compound & space group & functional & remark & result \\
\hline
Au$_{3}$TaS$_{4}$ & No. 215 & EV93 & - & average electronic part of the relative permittivity 6.297; directionally averaged long-wavelength refractive index 2.509; birefringence (n$_{e}$ − n$_{o}$) 0.000 \\
ordered In$_{0.375}$Ga$_{0.25}$Al$_{0.375}$P & No. 6 & PBEsol & doubtful & average electronic part of the relative permittivity 9.866; directionally averaged long-wavelength refractive index 3.141 \\